formula & case & method & remark & result \\
\hline
the reaction Rh(acac)(cod)* → Rh(cyclo[CH2CH2CHCHCH2CHCHCH])(acac)* + H* on Rh(100) & acac: acetylacetonate, cod: 1,5-cyclooctadiene & rev-vdW-DF2 & this method puts whole depositions too far uphill & reaction energy with each species adsorbed separately -0.25 eV \\
the reaction N2H4* → NH2NH* + H* on Mo(110) precovered with 1.1 C6H6 per nm² & 1.75 nm² cell & rev-vdW-DF2 & not checked against measurements & reaction energy with each species adsorbed separately -1.40 eV \\
amorphous Si$_{40}$O$_{40}$N$_{18}$C$_{10}$H$_{14}$ cell representing SiOCN with 11 at.% H & reaction Si-N + HBr → Si-Br + H-N of one molecule with one Si-N bond, one 1.75 Å Si–N bond selected for low transition-state and low product energies, attacked Si with 2 O and 2 N neighbours, leaving N with 3 Si neighbours at 125° and 126° to the bond & rev-vdW-DF2 on r2SCAN+rVV10 geometries & the same calculation in r2SCAN+rVV10 missed its lab check on reaction energies; the glass is a bond-switching model & reaction energy relative to the gas-phase molecule and the pristine glass (negative = exothermic) -0.79 eV \\
ZnF_ads + H_ads → Zn_ads + HF_ads on the (111) surface of platinum & - & RPBE//rev-vdW-DF2 & this method puts whole depositions too far uphill & reaction energy with each species adsorbed separately 0.66 eV \\
reaction TiCp2* → Ti(Cp)* + (Cp)* on Si-terminated TiSi(210) (axes b < c < a) & - & optB88-vdW//rev-vdW-DF2 & this method puts whole depositions too far uphill; the surface itself rearranges & reaction energy with each species adsorbed separately -0.22 eV \\
decomposition of chemisorbed or physisorbed CH$_3$CH(CH$_2$)NCHCNC(CH$_3$)CH$_3$ to surface-bound CH$_3$CH(CH)NCHCNC(CH$_3$)CH$_3$ and H on Co/Si-terminated CoSi$_2$(110) & - & rev-vdW-DF2 & not checked against measurements & reaction energy with each species adsorbed separately 0.11 eV \\
reaction ZrI* + H* → Zr* + HI* on Al-terminated D023-ZrAl3(110) & - & RPBE//rev-vdW-DF2 & this method puts whole depositions too far uphill & reaction energy with each species adsorbed separately 2.51 eV \\
clean GaP(110) & etch step (*Br)(*P)GaBr2 → the surface without it + GaBr3(g) (GaBr3 leaving; once the site has reacted with 3 Br2), 1.25 nm² surface cell & rev-vdW-DF2//r2SCAN+rVV10 & not checked against measurements & ΔE$_r$ for forming the separated products 0.92 eV \\
(CH$_3$)$_3$CN elimination step Mo((CH$_3$)$_3$CN)(N(CH$_3$)$_2$)2* ⟶ Mo(N(CH$_3$)$_2$)2* + (CH$_3$)$_3$CN* on a Mo$_5$Si$_3$(110) slab with Si termination & - & r2SCAN+rVV10//rev-vdW-DF2 & this method puts whole depositions too far uphill & reaction energy with each species adsorbed separately -0.93 eV \\
hydroxylated (0001) slab of hexagonal La$_2$O$_3$ bearing 10.0 OH per square nanometer of surface & reaction O-H* + O-Zr(C5H5)(NMe2)2* → (O)2Zr(C5H5)(NMe2)* + HNMe2 (later ligand exchange; following O-H* + ZrCp(NMe2)3 → O-Zr(C5H5)(NMe2)2* + HNMe2; the grafted Zr is bonded to one O and one OH of the surface), 1.20 nm² surface cell & HSE06-D3(BJ)//r2SCAN+rVV10 & not checked against measurements; may be largely strain; other bonds change too & ΔE to the non-interacting products (reaction energy) 0.45 eV; surface reaction energy excluding product desorption -0.21 eV; desorption energy of the gas-phase product 0.65 eV \\
the reaction Ta(CH3O)(NH2)* → Ta(CH3O)(NH)* + H* on N-terminated ε-TaN(10-11) & - & r2SCAN+rVV10//rev-vdW-DF2 & this method puts whole depositions too far uphill & reaction energy with each species adsorbed separately -1.05 eV \\
AlH(CH$_3$)Cl(a) → AlHCl(a) + CH$_3$(a), RuAl(110), Al/Ru termination & - & rev-vdW-DF2 & this method puts whole depositions too far uphill & reaction energy with each species adsorbed separately -0.14 eV \\
surface reaction SiI$_3$N(CH$_3$)$_2$* → N(CH$_3$)$_2$* + SiI$_3$* on tetragonal MoSi$_2$(110) (Mo/Si termination) & - & optB88-vdW//rev-vdW-DF2 & not checked against measurements & reaction energy with each species adsorbed separately -0.28 eV \\
Si(111), with one F on each top Si atom & etch step (*Si)2SiF2 + Br2(g) → (*Si)SiBrF2 + *SiBr (Br2 breaking the Si-Si back bond; once the site has reacted with 1 F2), 1.15 nm² cell & HSE06-D3(BJ)//r2SCAN+rVV10 & not checked against measurements; an adsorbed atom starts beneath the surface; other bonds change too & relative energy of the product (separated reactants = 0) -1.08 eV; product energy relative to the separated reactants at the best site found -1.20 eV \\
reaction CpH* → (Cp)* + H* on Al/Cu-terminated η2-CuAl(001) (axes b < c < a) & - & RPBE//rev-vdW-DF2 & not checked against measurements & reaction energy with each species adsorbed separately 0.17 eV \\
dissociation of adsorbed cyclo[CH(SiH$_2$)CHCHCHCH] into adsorbed cyclo[CH(SiH)CHCHCHCH] and adsorbed H on the Si/Ti-terminated C54-TiSi$_2$(131) slab (axis convention a < b < c) & - & r2SCAN+rVV10//rev-vdW-DF2 & not checked against measurements; an adsorbate has partly split & reaction energy with each species adsorbed separately -0.16 eV \\
amorphous Si3N4 with 4.3 NH2 and 4.3 NH per nm² & etch step (*N)2(*NH)SiF + HF(g) + HF(g) → (*N)(*NH)SiF2 + *NH + HF(g) (HF breaking the Si-N back bond (to *N), with a second HF as the proton's relay), at the Si that starts bonded to F at 1.61, N at 1.70, N at 1.78 and N at 1.82 Å, whose 1.78 Å bond breaks, 1.16 nm² cell & HSE06-D3(BJ)//r2SCAN+rVV10 & not checked against measurements; one patch of a glass that a learned potential made; one site of one small amorphous model; the surface is metastable, as it has a lower form & energy of the separated products relative to the separated reactants for the best site found -2.11 eV \\
amorphous TeO2 & reaction Te-O + NH3 → Te-NH2 + H-O of one molecule with one Te-O bond, lowest found in a search over such bonds & rev-vdW-DF2 on r2SCAN+rVV10 geometries & the same calculation in r2SCAN+rVV10 missed its lab check on reaction energies; a learned potential made the glass & reaction energy relative to the gas-phase molecule and the pristine glass (negative = exothermic) -0.26 eV \\
amorphous Si2N2O & reaction Si-O + H2S → Si-SH + H-O of one molecule with one Si-O bond, at one 1.64 Å bond picked as typical, with the attacked Si bonded to 1 O and 3 N, and the leaving O to 2 Si at an angle of 133° to the bond & PBE0-D3(BJ) on r2SCAN+rVV10 geometries & the same calculation in r2SCAN+rVV10 missed its lab check on reaction energies; a learned potential made the glass; the attacked bond doesn't fully break & reaction energy relative to the gas-phase molecule and the pristine glass (negative = exothermic) 2.03 eV \\
CC(O)CCO(a) → CC(C)O(a) + CO(a) on the iridium (100) surface & - & rev-vdW-DF2 & not checked against measurements & reaction energy with each species adsorbed separately -0.70 eV \\
elementary step Si$_3$H$_8$* → SiH$_3$SiH$_2$* + SiH$_3$* on NiSi(111) (Ni/Si termination) precovered with 1.9 Cp per nm² & surface cell area 1.54 nm² & rev-vdW-DF2 & not checked against measurements & reaction energy with each species adsorbed separately -1.52 eV \\
reaction Al(dmap)(CH3)2* → Al(dmap)(CH3)* + CH3* on Al-terminated NiAl(100) & dmap: 1-dimethylamino-2-propoxide & RPBE//rev-vdW-DF2 & this method puts whole depositions too far uphill & reaction energy with each species adsorbed separately -0.78 eV \\
otherwise H-saturated Ge(110) & reaction AsH2* + H* → AsH* + H2(g) (elimination from an adsorbed fragment; the group's H leaves with the other site's H) at two bonded surface atoms (Ge-AsH2 and Ge-H), 1.36 nm² surface cell & HSE06-D3(BJ)//r2SCAN+rVV10 & not checked against measurements & reaction energy to the separated products at the best site found 1.39 eV \\
(01$\bar{1}$2) InF$_3$ & ligand transfer F* + HCOOH → HCOO* + HF, which hands HCOO to a top In atom (originally bonded to 6 F), 1.17 nm² surface cell & r2SCAN+rVV10 & not checked against measurements; the product has a lower form & ΔE (separated reactants → separated products) 0.06 eV; desorption energy of the volatile product 0.51 eV \\
reaction Ni(acac)2* + H* → Ni(acac)* + Hacac* on Al-terminated Ni2Al3(10-11) & Hacac: acetylacetone (enol), acac: acetylacetonate & RPBE//rev-vdW-DF2 & this method puts whole depositions too far uphill & reaction energy with each species adsorbed separately -0.74 eV \\
GeSe$_2$ in the amorphous state & reaction Ge-Se + H2S → Ge-SH + H-Se of one molecule with one Ge-Se bond, at one 2.39 Å bond picked as typical, with the attacked Ge bonded to 4 Se, and the leaving Se to 1 Se and 1 Ge at an angle of 102° to the bond & r2SCAN+rVV10 & this method missed its lab check on reaction energies; a learned potential made the glass; includes a lasting rearrangement of the glass & reaction energy relative to the gas-phase molecule and the pristine glass (negative = exothermic) 0.49 eV \\
five-coordinate site of ScF$_3$(100) & ligand transfer F* + AlCl(CH3)2 → CH3* + AlFCl(CH3), which hands CH3 to a top Sc atom (originally bonded to 5 F; already with 1 CH3 in place of as many F), 1.62 nm² surface cell & HSE06-D3(BJ)//r2SCAN+rVV10 & not checked against measurements; other bonds change too; the product has a lower form & ΔE (separated reactants → separated products) 1.71 eV; desorption energy of the volatile product 2.18 eV \\
non-crystalline SiO$_2$ bearing 4.1 surface OH groups per nm² & reaction O-H* + O-BF2* → (O)2BF* + HF (later ligand exchange; following O-H* + BF3 → O-BF2* + HF; the grafted B is bonded to one O and one OH of the surface), 1.45 nm² supercell & HSE06-D3(BJ)//r2SCAN+rVV10 & not checked against measurements; one patch of a glass that a learned potential made & E(separated products) − E(initial state) 0.75 eV; reaction energy to the separated products, at the best site found 0.55 eV; surface reaction energy before desorption of the gaseous product 0.51 eV; E$_{des}$ of the gas-phase product 0.25 eV \\
Ni(111) with a terrace F density of 1.2 per nm² & etch step *Ni + *F → NiF(g) (the Ni is an adatom, and takes F from the terrace), 0.83 nm² surface cell & RPBE//r2SCAN+rVV10 & not checked against measurements; the open-shell product is less sure & ΔE$_r$ for forming the separated products 2.17 eV; desorption energy of the volatile product 2.43 eV \\
reaction SiCl* + H* → HCl* + Si* on Ni-terminated δ-Ni2Si(100) (axes b < a < c) precovered with 15.3 Si per nm² & surface cell area 1.05 nm² & rev-vdW-DF2 & not checked against measurements; the surface itself rearranges & reaction energy with each species adsorbed separately 1.27 eV \\
HI* dissociation to H* + I* on Si-precovered (9.8 nm⁻²) Si-terminated NbSi$_2$(10$\bar{1}$2) & surface cell area 1.53 nm² & r2SCAN+rVV10//rev-vdW-DF2 & not checked against measurements; an adsorbed state may be short-lived & reaction energy with each species adsorbed separately -1.89 eV \\
diamond(100)-(2×1), with one H on each dimer atom & etch step (*C)2(*CH)CH + F2(g) → (*C)2CHF + *CHF (F2 breaking the C-C dimer bond), 1.01 nm² cell & r2SCAN+rVV10 & not checked against measurements & energy of reaction, separated reactants to product -2.32 eV; lowest reaction energy found among the sites, separated reactants to product -2.87 eV \\